DFT results

At the r2SCAN level, 193Ir Mössbauer spectroscopy of SrIrPdIn2 intermetallic [P4/nmm] shows a ΔEQ(Ir) of -1.28 mm/s, a Vzz at the Ir nucleus of -8.33 ×10²¹ V/m² and a ηQ(Ir) of 0.00.

At the r2SCAN level, 197Au Mössbauer spectroscopy of NpAu2Si2 (neptunium gold silicide) [I4/mmm] shows a ΔEQ(Au) of -1.44 mm/s, a Vzz at the Au nucleus of -13.5 ×10²¹ V/m² and a ηQ(Au) of 0.09.

At the r2SCAN+rVV10 level, the 197Au Mössbauer spectrum of BaAuScTe3 [C2/m] shows a ΔEQ(Au) of 0.88 mm/s, a Vzz at the Au nucleus of 7.95 ×10²¹ V/m² and a ηQ(Au) of 0.50.

At the r2SCAN level, 193Ir Mössbauer spectroscopy of In2IrO6 (indium iridium oxide) [Pnnm] shows a ΔEQ(Ir) of -3.39 mm/s and a Vzz at the Ir nucleus of -21.9 ×10²¹ V/m².

According to r2SCAN, 197Au Mössbauer spectroscopy of SrMg2Au2Ge2 (strontium magnesium gold germanide) [R-3m] has a ΔEQ(Au) of 2.26 mm/s, a Vzz at the Au nucleus of 21.3 ×10²¹ V/m² and a ηQ(Au) of 0.00.

At the r2SCAN+rVV10 level, 197Au Mössbauer spectroscopy of La2AuSe (lanthanum gold selenide) [Cmcm] shows a ΔEQ(Au) of -3.51 mm/s, a Vzz at the Au nucleus of -30.3 ×10²¹ V/m² and a ηQ(Au) of 0.75.

According to r2SCAN, the 197Au Mössbauer spectrum of Y3AuN [Cmcm] has a ΔEQ(Au) of 3.41 mm/s, a Vzz at the Au nucleus of 32.1 ×10²¹ V/m² and a ηQ(Au) of 0.12.

At the r2SCAN level, the 197Au Mössbauer spectrum of BaYAu2Ge2 [P-3m1] shows a ΔEQ(Au) of 3.66 mm/s, a Vzz at the Au nucleus of 34.5 ×10²¹ V/m² and a ηQ(Au) of 0.00.

At the r2SCAN level, 193Ir Mössbauer spectroscopy of Zr2Co2Ir intermetallic [Immm] shows a ΔEQ(Ir) of 3.58 mm/s, a Vzz at the Ir nucleus of 22.0 ×10²¹ V/m² and a ηQ(Ir) of 0.60.

According to r2SCAN, 193Ir Mössbauer spectroscopy of YRuIr2B (yttrium ruthenium iridium boride) [P4/mmm] has a ΔEQ(Ir) of -2.52 mm/s, a Vzz at the Ir nucleus of -15.1 ×10²¹ V/m² and a ηQ(Ir) of 0.73.

According to r2SCAN+rVV10, the 197Au Mössbauer spectrum of AuSbO4 [Cmmm] has a ΔEQ(Au) of -3.08 mm/s, a Vzz at the Au nucleus of -27.4 ×10²¹ V/m² and a ηQ(Au) of 0.61.

According to r2SCAN, the 193Ir Mössbauer spectrum of CaIr4Zn8 [I4/mmm] has a ΔEQ(Ir) of -4.84 mm/s, a Vzz at the Ir nucleus of -31.2 ×10²¹ V/m² and a ηQ(Ir) of 0.15.

At the r2SCAN level, 193Ir Mössbauer spectroscopy of Sc3IrO (scandium iridium oxide) [R-3c] shows a ΔEQ(Ir) of -4.77 mm/s, a Vzz at the Ir nucleus of -30.9 ×10²¹ V/m² and a ηQ(Ir) of 0.00.

According to r2SCAN, 193Ir Mössbauer spectroscopy of Ni8Ir2Ga intermetallic [C2/m] has a ΔEQ(Ir) of 0.52 mm/s, a Vzz at the Ir nucleus of 3.15 ×10²¹ V/m² and a ηQ(Ir) of 0.64.

At the r2SCAN level, 197Au Mössbauer spectroscopy of Ti4AuC2Bi [P-6m2] shows a ΔEQ(Au) of -3.78 mm/s, a Vzz at the Au nucleus of -35.6 ×10²¹ V/m² and a ηQ(Au) of 0.00.

According to r2SCAN, the 193Ir Mössbauer spectrum of La2IrPdAg [P4/nmm] has a ΔEQ(Ir) of 1.46 mm/s, a Vzz at the Ir nucleus of 9.49 ×10²¹ V/m² and a ηQ(Ir) of 0.00.

According to r2SCAN, 197Au Mössbauer spectroscopy of Ca2Pt3AuGa4 intermetallic [P-4m2] has a ΔEQ(Au) of 1.77 mm/s, a Vzz at the Au nucleus of 16.7 ×10²¹ V/m² and a ηQ(Au) of 0.00.

According to r2SCAN, 193Ir Mössbauer spectroscopy of La3Ir2Cu4 intermetallic [C2/m] has a ΔEQ(Ir) of 3.59 mm/s, a Vzz at the Ir nucleus of 22.5 ×10²¹ V/m² and a ηQ(Ir) of 0.46.

At the r2SCAN level, 197Au Mössbauer spectroscopy of Sc2VAuN (scandium vanadium gold nitride) [P4/mmm] shows a ΔEQ(Au) of 1.34 mm/s, a Vzz at the Au nucleus of 12.4 ×10²¹ V/m² and a ηQ(Au) of 0.30.

According to r2SCAN, the 197Au Mössbauer spectrum of BaSrAuGe2Si [Fmmm] has a ΔEQ(Au) of 3.58 mm/s, a Vzz at the Au nucleus of 33.3 ×10²¹ V/m² and a ηQ(Au) of 0.31.

At the r2SCAN level, 193Ir Mössbauer spectroscopy of RbIr(PO4)2 [R-3] shows a ΔEQ(Ir) of 2.17 mm/s, a Vzz at the Ir nucleus of 14.1 ×10²¹ V/m² and a ηQ(Ir) of 0.02.

According to r2SCAN, the 197Au Mössbauer spectrum of BaCaAgAu [Amm2] has a ΔEQ(Au) of -1.91 mm/s, a Vzz at the Au nucleus of -16.6 ×10²¹ V/m² and a ηQ(Au) of 0.72.

At the r2SCAN level, 197Au Mössbauer spectroscopy of Hf2AuZn2 intermetallic [P4/mbm] shows a ΔEQ(Au) of 1.68 mm/s, a Vzz at the Au nucleus of 15.9 ×10²¹ V/m² and a ηQ(Au) of 0.00.

At the r2SCAN level, 193Ir Mössbauer spectroscopy of Zr4IrAg intermetallic [P4/mmm] shows a ΔEQ(Ir) of -2.00 mm/s, a Vzz at the Ir nucleus of -13.0 ×10²¹ V/m² and a ηQ(Ir) of 0.00.